As measured, As2Te2Se (amorphous) has an optical gap of 0.83 eV (298 K, photon energy where absorption coefficient is about 8 cm-1, optical transmission). At the HSE06 hybrid DFT level, As₂Te₂Se [R3m] shows a calculated band gap of 0.6 eV.

At the a learned potential, on a structure that the potential relaxed and DFT didn't level, Li₃BiO₄ [I4/mmm] shows a mean atomic volume of the structure optimised with a machine-learned potential and not with DFT of 9.69 A^3/atom, a formation energy from a machine-learning potential on its own relaxed structure without DFT relaxation of -1.690 eV per atom and an energy relative to competing phases from a machine-learning potential, on a geometry optimized with the potential but not with DFT of 21 meV per atom.

At the r2SCAN meta-GGA level, TiCuH [P4/nmm] shows a calculated density of 6.11 g/cc, a crystal binding energy relative to isolated atoms of 3.93 eV per atom and an electronic DOS g(EF) of 0.41 per eV per atom.

At the HSE06 hybrid DFT level, KLiUF₈ [I4̄] shows a mean atomic volume of 16 A^3/atom.